DFT results

At the RPBE ΔSCF on r2SCAN+rVV10 geometries level, a C atom (bonded to H and 2 C, and to Ru of the surface; C-C 1.44 Å, C-surface Ru 2.59 Å) of intact adsorbed PhSH on bare Ru(0001) (coverage 0.99 per nm²) (remark: its lab check passed, but had no case like this; at best metastable, as a reacted form is lower) shows a C 1s binding energy (referenced to the Fermi level, calibrated to one measured line) of 284.68 eV.

According to B3LYP-D4/C-PCM, the first intermediate in the aqueous cleavage of the Si-Si bond of Si(OH)F-Si on an edge of a ten-atom cage cut from silicon and capped with H, as on a (100) face (a cluster model of silicon) by OH⁻ (3 further explicit waters, etchant at 1 mol/L, associative path; at this point: adduct) has a distance between the central Si and the leaving Si of 2.465 angstrom.

According to r2SCAN with a full core hole, an O atom (neighbours Ga at 1.87 Å (which has 4 O), Zn at 2.07 Å (4 O), Zn at 2.07 Å (4 O), In at 2.24 Å (5 O)) in a-In–Ga–Zn–O with cation ratio In:Ga:Zn = 1:3:6 (no defects, quench #3, broadening = 1 eV, energy calibrated to expt. ZnO peak) (remark: such values missed their lab check; a learned potential made the glass) has an O K-edge absorption onset at a cross section of 0.25 Mb of 532.21 eV, a normalized first moment of the O K-edge XAS spectrum over 528–548 eV of 538.70 eV, a position of the 1st of 3 absorption peaks at the O K edge of 534.6 eV, an energy of the 2nd of 3 maxima in the oxygen K-edge X-ray absorption spectrum of 537.9 eV and an energy of the 3rd of 3 absorption maxima at the oxygen K edge of 544.1 eV.

According to HSE06 on r2SCAN geometries, an O atom (bonded to 1 In, 1 Ga and 1 Zn at 1.82 to 2.08 Å) in amorphous In-Ga-Zn oxide (In:Ga:Zn = 1:3:2) (defect-free, quenched sample 5) (remark: such values missed their lab check; a learned potential made the glass) has a C_Q (e²qQ/h) of ¹⁷O of 5.81 MHz.

At the CCSD(T)//ωB97X-D3(BJ) level, gaseous Ti(NH2)3 (name: triamidotitanium) (remark: not checked against measurements) shows a first vertical ionization energy of 6.48 eV and an adiabatic ionization energy (AIE) of 6.39 eV.

At the r2SCAN on r2SCAN+rVV10 geometries level, one Xe atom in organosilica glass (SiCOH) with equimolar CH3 and Si (model composition Si22C22O33H66) (remark: not checked against measurements; the glass is a bond-switching model; in some cells what the saddle joins is unconfirmed, or the barrier is only a lower bound for its path, or one of the path's saddles is unconfirmed, so the barrier may be too low, or a lower path may be missing, or the top is approximate, as no saddle converged) shows a median permeation activation energy EP (5 cells, maximum along the most favorable pathway through the glass, measured from the free gas) of 0.78 eV and a median diffusion barrier over 5 cells (highest point on the lowest-barrier path through the glass, relative to the lowest-energy site) of 0.60 eV.

At the RPBE//rev-vdW-DF2 level, the reaction HCOOH* + O* → HCOO* + OH* on Mo(110) precovered with 10.7 O per nm² (1.12 nm² cell) (remark: the layer rearranges into a lower form than its reference; the layer has a lower arrangement that the search missed) shows an activation energy Ea (reference: reactants adsorbed separately) of 0.25 eV.

At the harmonic transition-state theory on optB88-vdW//rev-vdW-DF2 level, SiClCH3* → CH3* + SiCl* on Ni/Si-terminated NiSi(111) (remark: the same calculation in rev-vdW-DF2 missed its lab check on barriers) shows a 200 °C forward rate constant, log10(k/s⁻¹) of -0.3, a 300 °C forward rate constant, log10(k/s⁻¹) of 1.9, a 400 °C forward rate constant, log10(k/s⁻¹) of 3.5 and a log10 of the reverse reaction rate per site in s⁻¹ at unit coverages and 300 °C of -3.9.

According to transition-state theory on r2SCAN+rVV10, MoO2Br2 adsorbed on a full inhibitor layer of bis(dimethylamino)dimethylsilane (bound by SiMe2(NMe2)2 → SiC4H12N* + C2H6N*; 1.1 per nm²), less one molecule per cell, on clean (100) surface of TiN (lateral cell area: 1.78 nm²) (remark: not checked against measurements; its electronic state is in doubt; with estimated vibrations) has a kB T² d ln k_des/dT for molecular desorption at 400 °C of 5.04 eV, a log10(A_des / s⁻¹) for molecular desorption at 400 °C of 19.1, a log10 of the rate coefficient for molecular desorption in s⁻¹ at 250 °C of -29.5, a log10 of the rate coefficient for molecular desorption in s⁻¹ at 400 °C of -18.6 and a log10 of the rate coefficient for molecular desorption in s⁻¹ at 550 °C of -11.8.

At the RPBE on r2SCAN+rVV10 geometries level, a (001)-oriented SrMoO3/P4mm-KNbO3/SrMoO3 heterostructure with MoO2-terminated electrodes under short-circuit boundary conditions (17 cation-containing layers, KO facing the electrodes, cubic SrMoO3 perovskite strained into registry with the film, atomically abrupt, monodomain) (remark: the same calculation in r2SCAN+rVV10 missed its lab check; sensitive to the k-mesh; carriers spilled into the film in r2SCAN+rVV10, so barriers and fields reflect a pinned band edge, not the interface; includes any change in the interface's bonding) shows a ΔφBn on switching P from pointing toward the electrode to pointing away from it of 0.43 eV.

At the r²SCAN level, Ni-site Nb (NbNi) in fluorite-type NiSi2 (remark: not checked against measurements) shows an Ω_rel of 16.0 Å³, a m_loc (solute) of 0.5 μ_B, a difference in total spin moment between the defective and perfect supercells, M(defect) − M(perfect) of 1.0 μ_B, a strain derivative of the formation energy under tensile biaxial strain in the (001) plane of -99 meV/% and a ∂E_form/∂ε for [100] uniaxial loading with free lateral relaxation, tensile strain positive of -29 meV/%.

At the harmonic transition-state theory on r2SCAN+rVV10//rev-vdW-DF2 level, the reaction HiPr-amd* → iPr-amd* + H* on Al/Co-terminated CoAl(110) (HiPr-amd: N,N'-diisopropylacetamidine, iPr-amd: N,N'-diisopropylacetamidinate) (remark: the same calculation in rev-vdW-DF2 missed its lab check on barriers; the program warned about an electronic state; the slab's lower magnetic state isn't used) shows a 200 °C forward rate constant, log10(k/s⁻¹) of 7.2, a 300 °C forward rate constant, log10(k/s⁻¹) of 8.2 and a 400 °C forward rate constant, log10(k/s⁻¹) of 9.0.

According to r2SCAN ΔSCF, the H–vacancy complex (H_i–V_Si) in Si2N2O (No. 36) (charge -3, atom: N with 2 Si at 1.62 Å, 1.8 Å from the defect) (remark: such values missed their lab check) has a N 1s XPS chemical shift relative to the defect-free host of -4.52 eV, an initial-state N 1s binding-energy shift with respect to the pristine crystal of -4.36 eV and a screening contribution to the N 1s binding-energy shift with respect to the pristine crystal of -0.16 eV.

According to DD-r2SCAN, interstitial Cu in monoclinic HfO2 (P21/c) (in its lowest form at each charge) (remark: not checked against measurements) has a relaxation volume for q = +1, EF at the VBM of 5.5 Å³, a charge-state +1 relaxation volume, Fermi level pinned to the conduction band edge of 6.8 Å³, a linear strain dependence of the formation energy under in-plane biaxial tension on (001), defect charge +1, Fermi level pinned at the valence band edge of -100 meV/% and a strain derivative of the defect formation energy under uniaxial tension along [100], charge state +1, Fermi level at the VBM of -8 meV/%.

At the DD-PBE0 + transition-state theory with r2SCAN prefactors level, an O vacancy in amorphous In-Ga-Zn oxide (In:Ga:Zn = 3:1:1) (168-atom sample no. 7) (remark: a learned potential made the glass; not checked against measurements; the highest saddle's energy is only estimated; corrected for the glass's own relaxation) shows an Ea(D) of the defect (q = +2, 100–400 °C) of 0.82 eV and a log₁₀(D₀ / cm² s⁻¹) for charge state +2, 100–400 °C of -2.0.

According to HSE06 on r2SCAN+rVV10 geometries, O-deficient Sc-doped monoclinic Hf0.5Zr0.5O2 (P21/c), 6.25% of cations replaced by Sc, 1.56% of O sites vacant to balance the dopant and 3.12% more vacant and uncompensated (stress-free, Hf15Zr15Sc2O61 SQS supercell, one configuration) (remark: not checked against measurements) has a calculated band gap Eg (counting any defect levels) of 1.98 eV.